Compound & Symmetry & System & Theory & Remark & Result \\
\hline
reaction SiF3-OGa(OH)2(H2O) + HF (aqueous Si–O cleavage, Ga silicate cluster model) & - & plus 3 explicit H2O, etchant conc. 1 M, proceeding associatively & LC-ωPBE-D3(BJ)/SMD//B3LYP-D4 & this method missed its lab check; the metal has fewer neighbors than in many solids, so may react far more easily than its film; the metal may hold too few waters; forms with a further bridge, which can be much lower, were left out & Gibbs energy barrier at 25 °C (largest rise from the reactants or any minimum reached first) 38.0 kJ/mol; log10 of the Eyring rate per bond in s⁻¹ (25 °C, 1 mol/L of etchant) 6.1 \\
4H-SiC & P63mc & Al on Si's site next to Si on C's site, 4H polytype, charge 0, spin 1/2, on the quasi-cubic site of C and the quasi-cubic site of Si, about C3v symmetry & HSE & - & net spin on all the Al atoms 0.12 electrons; net spin on all the C atoms 0.33 electrons; net spin on all the Si atoms 0.55 electrons \\
H2 adsorbed on θ-CuAl2(101) (Al/Cu-terminated) & - & - & detailed balance with unit sticking on optB88-vdW//rev-vdW-DF2 & the same calculation in rev-vdW-DF2 missed its lab check on binding energies & log10 of the desorption rate constant in s⁻¹ (200 °C) 11.4; log10 of the desorption rate constant in s⁻¹ (300 °C) 11.3; log10 of the desorption rate constant in s⁻¹ (400 °C) 11.3 \\
monoclinic zirconium oxide & P21/c, monoclinic & carbon replacing oxygen paired with niobium replacing zirconium, charge +3, on the O site with 3 Zr at 2.05 to 2.16 Å, atom: O with 1 C at 1.49 Å, 1 Nb at 2.13 Å and 2 Zr at 2.36 to 2.51 Å, 1.5 Å from the defect & PBEsol ΔSCF on r2SCAN geometries & such values missed their lab check & core-level O 1s binding-energy shift (relative to the same site in the perfect crystal) 2.16 eV; core-level O 1s binding-energy shift (relative to the mean over O's sites in the perfect crystal) 1.94 eV \\
monoclinic hafnium dioxide & - & indium replacing hafnium paired with nitrogen replacing oxygen, charge -1, spin 1/2, on the O site with 3 Hf at a mean 2.08 Å, about C1 symmetry, nucleus: Hf with 6 O at 2.04 to 2.23 Å and 1 N at 2.10 Å, 2.1 Å from the atom with the most spin & HSE & this charge is never the stable one; the isotropic part lacks core polarization & isotropic ¹⁷⁷Hf hyperfine coupling a -25.7 MHz; axial ¹⁷⁷Hf hyperfine coupling b (A∥ = a + 2b) 1.06 MHz \\
gaseous AsH(NHMe)2 & - & name: bis(methylamino)arsine & binary-encounter-Bethe (BEB) theory on G0W0 levels//ωB97X-D3(BJ) & not checked against measurements & total electron-impact ionization cross section at 10 eV 0.240 Å²; total electron-impact ionization cross section at 12 eV 1.12 Å²; total electron-impact ionization cross section at 15 eV 2.77 Å²; total electron-impact ionization cross section at 20 eV 6.28 Å²; total electron-impact ionization cross section at 30 eV 11.3 Å²; total electron-impact ionization cross section at 50 eV 15.2 Å² \\
clean (100) facet of MgO & - & ordered monolayer of the alcohol C12H26O (R-OH → RO* + H*, R = dodecyl, H* on a surface anion), areal density 3.79 nm⁻², 1-molecule supercell & rev-vdW-DF2 & this kind of calculation missed its lab check; such changes were mostly too negative; protons moved, so the layer isn't quite the equation's product & change in work function on coating (the step in the vacuum level, with no band bending) -0.50 eV \\
diffusion of the pair of substitutional S and a vacancy on Ni sites in bulk MnP-type NiSi & - & - & RPBE & not checked against measurements & migration barrier 1.83 eV \\
glassy Si2N2O & - & reaction Si-N + CH3OH → Si-OCH3 + H-N of one molecule with one Si-N bond, at one 1.74 Å bond picked for a low product, with the attacked Si bonded to 1 O and 3 N, and the leaving N to 3 Si at angles of 115° and 121° to the bond, in the product & r2SCAN+rVV10 & a learned potential made the glass; the attacked bond doesn't fully break & Bader charge of the attacked Si 3.16 e; Bader charge of the leaving N -2.02 e; Bader charge of the molecule's O -1.43 e; Bader charge of the transferred H 0.48 e \\
diffusion of the pair of substitutional S and a vacancy on Al sites along the coincidence interface of Al3Sc(111) with N-terminated WC-type TaN(0001) & - & lattices matched 1:4 by surface cells, in-plane rotation 0°, TaN lattice strained to fit by -1.6% and -1.6% & GGA-PBEsol & the same calculation in r2SCAN missed its lab check; an idealized interface; a lower path may exist & migration barrier (along [10-1]) 1.66 eV; migration barrier (along [-12-1]) 1.66 eV; migration barrier in the easiest direction minus the bulk's 0.31 eV; migration barrier in the easiest direction minus the bulk's, plus the segregation energy -0.44 eV \\
bare (110) face of InP & - & F atom (bonded to In of the surface; one of 2 alike) of reacted SF6 (split into F3S (with no bond to the surface), 2 × F (on In) and F (on P)), 0.68 nm⁻² coverage & r2SCAN on r2SCAN+rVV10 geometries & other products may be lower & Bader charge of F (ground state) -0.71 e; Bader charge of F (with the core hole, counting its charge) -0.02 e; adsorbate's gain of Bader electrons with the core hole (which overstates the charge transfer) 0.19 \\
planar-constrained hexagonal h-GaN with 25% of the cations replaced by Zn and 8.33% by Mo & - & fully relaxed, single Ga32Zn12Mo4N48 SQS & HSE06 on r2SCAN+rVV10 geometries & this method missed its lab check; a structure wasn't relaxed in its final electronic state & computed band gap (counting any defect levels) 0.81 eV \\
CH3CH2I adsorbed on Rh(111) precovered with 1.9 (MeCp) per nm² & - & 1.57 nm² cell & rev-vdW-DF2 & - & shortest bond from adsorbate I to surface Rh 2.67 Å; longest C-H bond length within the adsorbate 1.11 Å; C-C bond length within the adsorbate 1.50 Å; C-I bond length within the adsorbate 2.29 Å \\
amorphous indium gallium oxide with an atomic In:Ga ratio of 2:1 & - & Ga atom (bonded to 4 O; 3.40 Å from the defect) at interstitial H (charge -1; as H on metal; nearest metals In at 1.7 Å, In at 2.7 Å, In at 2.9 Å, In at 3.3 Å and In at 3.4 Å) & r²SCAN & not checked against measurements; a learned potential made the glass; usually not the lowest form at this charge; includes a lasting rearrangement of the glass; without the cell's charged background, about 0.2 eV higher per unit of positive charge; with the core hole its sign may differ & initial-state Ga 1s binding-energy shift (relative to its element's mean in the defect-free film) 0.25 eV; initial-state Ga 1s binding-energy shift (relative to the same atom without the defect) -0.12 eV \\
the reaction MoI4(g) + 12 SiH2Cl2(g) → MoSi2(s) + 8 SiHCl3(g) + 2 SiI2(g) + 8 H2(g) & - & - & r2SCAN+rVV10//rev-vdW-DF2 & this method missed its lab check, putting depositions too far uphill & electronic reaction energy -0.45 eV; reaction free energy with each gas at 1 bar (200 °C) -3.00 eV; reaction free energy with each gas at 1 bar (300 °C) -3.44 eV; reaction free energy with each gas at 1 bar (400 °C) -3.91 eV \\
*CH3 decomposition to *CH2 + *H over Mo(321) already covered by 7.2 CH3/nm² & - & supercell area of 1.11 nm² & r2SCAN+rVV10//rev-vdW-DF2 & the same calculation in rev-vdW-DF2 missed its lab check on clean surfaces' barriers; the search may have missed a lower arrangement of the layer & activation barrier from the adsorbed reactant 0.49 eV; reverse activation barrier from the separately adsorbed products 1.04 eV; energy of the transition state less that on the clean surface, both relative to the gas 0.27 eV \\
B1 lead sulphide & - & oxygen replacing sulfur, chemical potentials referenced to the elemental phases & HSE & not checked against measurements & formation energy with Fermi level in mid gap -0.30 eV; most stable charge with Fermi level in mid gap 0.00 e; formation energy with Fermi level at valence band top (charge 0) -0.30 eV \\
alpha-Al2O3 & R-3c & Ni on Al's site, charge -2, spin 1/2, about C1 symmetry, nucleus: O with 3 Al at 1.77 to 1.87 Å, 2.37 Å from the atom with the most spin & r2SCAN on HSE06 geometries & - & quadrupole coupling eQVzz/h of ¹⁷O 2.92 MHz; net spin on the atom (in its Voronoi cell) 0.002 electrons \\
protolytic elimination of HCl from RhCl(CO)2 + PH3 to form Rh(PH2)(CO)2 in the gas phase & - & - & ωB97M-V//ωB97X-D3(BJ) & this method missed its lab check on transition metals' reaction enthalpies & reaction enthalpy at 298 K 45.7 kJ/mol; Gibbs energy of reaction at 100 °C and 1 bar 47.0 kJ/mol; Gibbs energy of reaction at 200 °C and 1 bar 47.2 kJ/mol; Gibbs energy of reaction at 300 °C and 1 bar 47.2 kJ/mol; Gibbs energy of reaction at 400 °C and 1 bar 47.1 kJ/mol \\
amorphous mixed oxide of indium, gallium and zinc in the atomic proportions 3:1:1 & - & metal with a share of the trapped electrons at interstitial H (charge -1; with two electrons trapped on metals) & LAK on r2SCAN geometries & such values missed their lab check, which had only other elements; a learned potential made the glass; most sites may ionize in a larger cell; some sites aren't minima in HSE06; most sites include a lasting rearrangement of the glass; most sites are probably less stable than at charge +1 & size of the quadrupole coupling C_Q of ¹¹⁵In (mean over the 9 sites where it's bonded to 5 O) 191 MHz \\
aqueous cleavage of the Si-O bond of Si(OSi(OH)3)(OH)2-OSi(OH)3 (a cluster model of SiO2) by water (helped by H3PO4) & - & plus 3 explicit H2O, etchant conc. 1 M, proceeding associatively & LC-ωPBE-D3(BJ)/SMD//B3LYP-D4 & this method missed its lab check & Gibbs energy barrier at 25 °C (largest rise from the reactants or any minimum reached first) 73.1 kJ/mol; log10 of the Eyring rate per bond in s⁻¹ (25 °C, 1 mol/L of etchant) 0.0 \\
Cu6Sn5 & C2/c, monoclinic & η′-phase structure, axes b < c < a, β = 98°, in shear on (110) along [1-10], other stresses relaxed & r²SCAN & - & distance between the Cu-Sn neighbours that the load stretches most (at 0% shear strain) 2.841 Å; distance between the Cu-Sn neighbours that the load stretches most (at 1.4% shear strain) 2.862 Å; distance between the Cu-Sn neighbours that the load stretches most (at 3.5% shear strain) 2.894 Å; distance between the Cu-Sn neighbours that the load stretches most (at 7% shear strain) 2.957 Å; distance between the Cu-Sn neighbours that the load stretches most (at 10.5% shear strain) 3.051 Å; distance between the Cu-Sn neighbours that the load stretches most (at 14% shear strain) 3.186 Å \\
bixbyite indium sesquioxide & - & sodium interstitial, +1 charge state, 1 × 10²⁰ defects per cm³, excluding phonon scattering by free carriers & HSE06 (partly with r2SCAN force constants) + T-matrix and Boltzmann transport & the same calculation in r2SCAN missed its lab check on dopants that give free carriers; the defect's scattering is probably a little low & lattice thermal conductivity at 300 K (with only the defect's force-constant change, as if it had no mass) 11.7 W/(m K) \\
GaP & F-43m & Mg on Ga's site at the Ga core of the 30° Shockley partial, Burgers vector 1/6⟨112⟩, line along ⟨110⟩, glide plane (111), core structure: glide set, with its core atoms paired along the line, one defect per 15.4 Å of line & r²SCAN & this method missed its lab check in Si; includes the potential of a charged line, which depends on the cell & binding energy to the dislocation (positive if they attract, Fermi level 0.42 eV above the valence band) 0.85 eV; binding energy to the dislocation (positive if they attract, Fermi level 1.47 eV above the valence band) 0.24 eV \\